DFT results

Task: estimate the DFT-r2SCAN result for TiV2Rh9 (space group P-3m1).
Answer: density 10.95 g/cm³, mean distance to the nearest neighbour 2.662 Å, lattice constant a 5.358 Å, lattice constant c 6.563 Å, mean distance from Ti to its 12 nearest neighbours 2.691 Å and mean distance from V to its 12 nearest neighbours 2.673 Å